DFT results

formula & symmetry & case & method & remark & magnetic moment of K at the transition state [Bohr magnetons] & saddle-point relaxation volume [Å³] & nearest potassium-titanium distance at the transition state [Å] \\
\hline
Ti & P63/mmc & K migration by the vacancy mechanism, on Ti's site, paired with a vacancy of Ti & r2SCAN meta-GGA & a structure wasn't relaxed in its final electronic state & 0.04 & 7.4 & 2.91 \\